Computed values

compound; symmetry; system; method; result
ZrCuAu2Zn2; P-3m1; 197Au Mössbauer effect; r²SCAN; "quadrupole splitting (Au) 1.85 mm/s; field gradient Vzz (Au) 17.4 ×10²¹ V/m²; field gradient's asymmetry (Au) 0.00"
CrRu6Ir2; C2/m; 193Ir Mössbauer effect; r²SCAN; "quadrupole splitting (Ir) -0.59 mm/s; field gradient Vzz (Ir) -3.44 ×10²¹ V/m²; field gradient's asymmetry (Ir) 0.86"